crystal & case & functional & spin population summed over all As atoms [electrons] & spin population summed over all Ga atoms [electrons] & spin population summed over all Ir atoms [electrons] \\
\hline
gallium(III) arsenide & interstitial Ir atom (Ir$_{\mathrm{i}}$), Q = +2, S = 1/2, point group ~Cs & PBEsol on HSE06 geometries & 0.42 & 0.21 & 0.37 \\